Formula, Space group, Case, Functional, Result
La-Ru-Au compound La3RuAu, Pnma, -, r2SCAN, magnitude of C_Q(Au) 297 MHz; highest Au NQR frequency 156 MHz
AgCuAl2O4, P-6m2, "(0001) surface, ending in half a plane of Ag over O, from the bulk band edges", HSE06, surface ionization potential 3.51 eV
YZr2Fe9, R-3m, -, r²SCAN with spin–orbit coupling, Y orbital moment for magnetization along the c axis -0.007 μB; Zr orbital moment for magnetization along the c axis -0.023 μB; Y orbital moment for magnetization along the a axis -0.006 μB; Zr orbital moment for magnetization along the a axis -0.020 μB
SrHgCd2F8, Pmmm, -, r2SCAN, magnitude of C_Q(Hg) 31.3 MHz; highest Hg NQR frequency 17.2 MHz